crystal  system  functional  remark  result
V_O defect in the interface region of a-SiO2 on a-InGaZnO4, interface model 2  z = 5.2 Å into a-InGaZnO4 (z = 0 at interface 1), bonding neighbors: 1 Ga, 1 In, 2 Zn  TASK  one site in one model; a metastable level in HSE06; the glass itself may hold the carrier; a nearby site is lower; a lower state of another sort isn't counted; not converged with the cell's size; a lower structure may be missing; the same calculation in HSE06 missed its lab check  transition level above valence band of amorphous InGaZnO4 (+2/+1) 2.25 eV
an O vacancy with added NH near the interface of amorphous Al2O3 on amorphous InGaZnO4  0.7 Å into the amorphous InGaZnO4 from interface 2  HSE  one site in one model; the glass itself may hold the carrier; the passivant doesn't stay bonded at the defect; includes a wider rearrangement of the stack; an unsure charge correction; this method missed its lab check  transition level above valence band of amorphous InGaZnO4 (+4/+2) 0.56 eV